DFT results

Formula; Case; Method; Remark; Result
non-crystalline LaAlO3; Au_i; hybrid DFT (HSE06); "this method missed its lab check; a learned potential made the glass; only 3 of 6 sites gave a value"; standard deviation over sites of the vertical level above valence band (charge +3 to +2) 0.85 eV
non-crystalline AlN; Cu_Al; hybrid DFT (HSE06); "this method missed its lab check in oxides; a learned potential made the glass"; "standard deviation over sites of the vertical level above valence band (charge 0 to -1) 0.41 eV; standard deviation over sites of the vertical level above valence band (charge -1 to -2) 0.59 eV; standard deviation over sites of the vertical level above valence band (charge -2 to -1) 0.35 eV"